Simulation summary

Compound	Case	Functional	Remark	Result
gaseous Al(acac)	name: (acetylacetonato)aluminium	G0W0@ωB97X-D3(BJ)//ωB97X-D3(BJ)	not checked against measurements	EB of occupied level 20 (numbered from the HOMO, degenerate levels grouped) 32.1 eV
gaseous InMe2(Me-amd)	name: (N,N'-dimethylacetamidinato)dimethylindium	G0W0@ωB97X-D3(BJ)//ωB97X-D3(BJ)	not checked against measurements	EB of occupied level 20 (numbered from the HOMO, degenerate levels grouped) 23.2 eV; EB of occupied level 21 (numbered from the HOMO, degenerate levels grouped) 23.4 eV; EB of occupied level 22 (numbered from the HOMO, degenerate levels grouped) 23.7 eV; EB of occupied level 23 (numbered from the HOMO, degenerate levels grouped) 26.4 eV; EB of occupied level 24 (numbered from the HOMO, degenerate levels grouped) 28.9 eV